First-principles data

palladium monotelluride (PdTe), (112̄0)-cut slab, thickness: approx. 10 Å by HSE06 (remark: doubtful: this k-mesh is coarse for a metal) → E_vac − EF 4.74 eV